- monoclinic HfO$_2$, Sn–Ba complex ($\mathrm{Sn_{Hf}}$–$\mathrm{Ba_{Hf}}$), charge -1, spin 1/2, about C1 symmetry, nucleus: Hf with 7 O at 2.02 to 2.32 Å, 2.11 Å from the atom with the most spin: DD-PBE0 on HSE06 geometries (remark: the isotropic part lacks core polarization) ¹⁷⁷Hf isotropic hyperfine parameter a$_{iso}$ -8.96 MHz, dipolar ¹⁷⁷Hf hyperfine coupling constant T (A∥ = a$_{iso}$ + 2T) 0.91 MHz
- Sb_4 cluster on uncovered β-Si$_3$N$_4$(0001), unreacted with the surface: GGA-PBEsol (remark: the same calculation in r2SCAN+rVV10 missed its lab check; the surface is metastable, as it has a lower form; the flat form isn't level) heaped or upright form energy, taken relative to the flat-lying form -1.75 eV
- amorphous InGaZnO4 (cooled at 270 K/ps), O atom (of a hydroxyl; neighbours In at 2.15 Å (which has 5 O), Zn at 2.30 Å (5 O), In at 2.42 Å (5 O); H at 0.974 Å; 0.97 Å from the defect) at interstitial H (charge +1; as a hydroxyl; nearest metals Zn at 2.6 Å, In at 2.6 Å, In at 2.7 Å, Zn at 2.9 Å and Ga at 3.2 Å): r²SCAN (remark: not checked against measurements; a learned potential made the glass; includes a lasting rearrangement of the glass; without the cell's charged background, about 0.2 eV higher per unit of positive charge; with the core hole its sign may differ) initial-state O 1s core-level binding energy shift relative to the O average in the defect-free film 0.56 eV, O 1s BE shift (initial state only, same atom, defective minus pristine) 0.75 eV
- SiH$_3$N(CH$_3$)$_2$* dissociation to SiH$_2$N(CH$_3$)$_2$* and H* on the Co/Si-terminated CoSi(100) surface with 13.7 preadsorbed Si atoms per nm², 1.17 nm² cell: RPBE//rev-vdW-DF2 (remark: it binds differently on the clean surface) ΔΔE_TS (covered − clean, each vs. gas phase) 1.52 eV